DFT results

clean (111) facet of Cu, (cyclopentadienyl)trimethoxohafnium adsorbed on a full inhibitor layer of butanethiol (bound by BuSH → C4H9S* + ½ H2; 6.1 per nm²), 1.48 nm² supercell
functional: transition-state theory on optB88-vdW//r2SCAN+rVV10
remark: not checked against measurements; with estimated vibrations
log10 of the rate constant of molecular desorption in s⁻¹ (150 °C): 12.3

amorphous SiO2 with 4.1 OH per nm², bis(1-dimethylamino-2-propoxo)copper adsorbed on a full inhibitor layer of (dimethylamino)trimethylsilane (bound by SiMe3(NMe2) + H* → SiC3H9* + C2H7N; 2.8 per nm²), 1.45 nm² cell
functional: transition-state theory on HSE06-D3(BJ)//r2SCAN+rVV10
remark: not checked against measurements; crowded by its periodic images; one patch of a glass that a learned potential made; the slab has a lower form; with estimated vibrations
log10 of the rate constant of molecular desorption in s⁻¹ (150 °C): 11.3
log10 of the rate constant of molecular desorption in s⁻¹ (250 °C): 12.8

bare Mo(110), H2 adsorbed on a full inhibitor layer of methanesulfonic acid (bound by MeSO3H → CH3SO3* + ½ H2; 5.9 per nm²), 1.54 nm² cell
functional: transition-state theory on r2SCAN+rVV10
remark: this method missed its lab check on layers' densities and losses
log10 of the rate constant of molecular desorption in s⁻¹ (150 °C): 12.7

a-HfO$_{2}$ with a surface OH coverage of 6.7 per nm², HfCl4 adsorbed on a full inhibitor layer of acetylacetone (enol) (bound by Hacac + OH* → C5H7O2* + H2O; 3.3 per nm²), 1.19 nm² supercell
functional: transition-state theory on rev-vdW-DF2//r2SCAN+rVV10
remark: not checked against measurements; one patch of a glass that a learned potential made; the adsorbed precursor has a lower state, perhaps behind a barrier; with estimated vibrations
log10 of the rate constant of molecular desorption in s⁻¹ (150 °C): 12.7